Computed values

r²SCAN predicts that LiCu2Ge (Fm-3m) has a Cu 3d orbital occupancy per atom of 9.8, an E_F-referenced center of mass of the occupied Cu 3d partial DOS of -3.40 eV, a Ge 4s orbital occupancy per atom of 1.5, an E_F-referenced center of mass of the occupied Ge 4s partial DOS of -9.31 eV, a Ge 4p orbital occupancy per atom of 3.7 and an E_F-referenced center of mass of the occupied Ge 4p partial DOS of -3.72 eV.
HSE06 gives SrAg3Ni4O12 (Im-3) a highest Ni on-site moment magnitude within atom-centered spheres of 1.08 μB and a highest O on-site moment magnitude within atom-centered spheres of 0.12 μB.
r²SCAN gives NaPd4As3 (Imm2) an average Bader volume per Na atom of 9.1 Å³, an average Bader volume per Pd atom of 18.6 Å³ and an average Bader volume per As atom of 19.6 Å³.
r²SCAN gives Hg3SnH4 (P-1) an average Bader volume per Hg atom of 31.5 Å³, an average Bader volume per Sn atom of 27.1 Å³ and an average Bader volume per H atom of 8.0 Å³.
r²SCAN predicts that Mg5CuAg2 (Pbam) has a width of the hyperbolic frequency range of 0.00 eV and an avg. Im ε_inter for λ from 800 to 2500 nm of 45.
r2SCAN+rVV10 predicts that C4H18Ca2Cl4O8 (P2_1/c) has an average Bader volume per Ca atom of 12.4 Å³, an average Bader volume per H atom of 3.5 Å³, an average Bader volume per C atom of 6.8 Å³, an average Bader volume per O atom of 16.6 Å³ and an average Bader volume per Cl atom of 32.4 Å³.
r2SCAN+U gives Cs2Cu3IrF12 (R-3m) an opposite-spin valence band edge below the VBM of 0.29 eV and an energy separation between the spin-up and spin-down conduction band minima of 1.48 eV.
r²SCAN predicts that WNiRh2 (Pmmn) has a W 5d PDOS at E_F (states/eV/W atom) of 0.51, a Ni 3d PDOS at E_F (states/eV/Ni atom) of 0.87 and a Rh 4d PDOS at E_F (states/eV/Rh atom) of 0.55.